- NaBa2O6I [Fm-3m], (110) surface, 11.7 Å film: GGA-PBEsol calculated minimum direct band gap 2.189 eV